Simulation summary

## sample 2 of the contact of amorphous Co0.50Si0.50 on silicon with Si replaced by As at plane 3, site 3 (4 Si neighbours)
r²SCAN (VASP, relaxed, force limit: 0.01) results
impurity segregation energy from the bulk: -0.715 eV
shift in the Schottky barrier for electrons: -0.582 eV
volume change on adding the dopant: 2.58 Å^3

## insertion BF + H3Si–SiH2SiH3 → H3Si–BF–SiH2SiH3
CCSD(T) at the basis limit results
E(TS) − E(separated reactants) for insertion: 102.84 kJ/mol
reaction energy ΔE: -136.24 kJ/mol
singlet–triplet gap of the inserting species: 352.78 kJ/mol

## Σ11(113) grain boundary in Cu with O at interstitial site 1 (3-fold supercell)
r²SCAN (CP2K, on a learned potential's structure, transmission mesh ang: 180) results
specific resistance: 0.3722 fΩ m²

## a Σ11(332) grain boundary in Cu with S in hole 2 and its roomy atom taken out and its tight atom taken out
PET-MAD (a learned potential) results
segregation energy normalized by the number of defects: -0.771 eV
excess volume Vex: 0.804 Å

## N migration along Si²⁺-O-Si⁴⁺ at the Si(001)/SiO2 interface in the +1 charge state (model A, across site 27, Si-O-Si angle 161°)
HSE06 (CP2K, on a learned potential's structure) results
formation energy referenced to the atom in crystalline Si and the host in the same charge state: 3.21 eV
activation barrier Ea for the diffusion jump: 0.324 eV

## insertion GeH2 + H3Si–OH → H3Si–GeH2–OH
OrbMol (a learned potential, on PBE0 structures) results
complex binding energy: 54.05 kJ/mol
E(TS) − E(separated reactants) for insertion: 18.39 kJ/mol
reaction energy ΔE: -100.47 kJ/mol

## copper (111) surface with adsorbed O atoms
HSE06 (our DFT code, free layers: 2, k points: 12, layers: 4) results
O adsorption energy at 1/4 ML coverage: -1.13 eV
adsorption energy E_ads of the O added between 1/4 and 1/2 ML: 0.518 eV
differential adsorption energy of oxygen on going from 1/2 to 1 monolayer: 1.67 eV
work function shift at 1/4 ML coverage: 1.2 eV

## Si hopping along Ge(for Si³⁺)-CH2(for O)-Si⁴⁺ at a Si(110)/SiO2 interface, model D (across 3: Si-O-Si 125°) at -3.0% strain
PET-MAD (a learned potential) results
final-state energy relative to the initial state of the hop: 0.805 eV
activation barrier Ea for the diffusion jump: 0.867 eV

## Σ5(310) GB in Mo
r2SCAN meta-GGA results
grain boundary energy: 1.83 J/m^2
excess volume Vex: 0.254 Å
specific resistance: 0.6398 fΩ m²

## substitutional aluminum impurity at the Si0.5Ge0.5/amorphous Ti0.33(Si,Ge)0.67 junction (sample 4, atomic plane 2, germanium site 4, adjacent to 1 titanium, 3 germanium and 1 silicon atoms)
HSE06 (VASP, unrelaxed) results
impurity segregation energy from the bulk: -1.08 eV
shift in the Schottky barrier for electrons: 0.372 eV

## sample 2 of the Ge/amorphous Ti0.50Ge0.50 junction with Ge replaced by Se at site 7 of the film (neighbour shell of 4 Ti and 1 Ge)
PET-MAD (a learned potential, unrelaxed) results
impurity segregation energy from the bulk: -2.76 eV

## a Σ5(310) grain boundary in W with Cl in hole 1 and S for its roomy atom, in a 2-fold cell
LDA (CP2K, on a learned potential's structure) results
specific resistance: 1.769 fΩ m²